[LDA] trigonal ordered InSe0.5S0.5 (P-3m1, no. 164), free-standing 2D crystal, 3 layers (remark: doubtful): E_vac − E_VBM = 5.81 eV
[HSE06@PBE] monoclinic GaIn5S2Se4 (Cm, no. 8), free-standing 2D crystal, 2 layers (remark: doubtful): E_vac − E_VBM = 6.10 eV
[LDA] ordered Ga0.5Al0.5N, (11-20)-oriented film, about 8 Å thick, with B for the outermost Ga: E_vac − E_VBM = 5.45 eV
[HSE06@PBE] Ga2AsP (Cm), (010) surface, 11.7 Å film: E_vac − E_VBM = 5.57 eV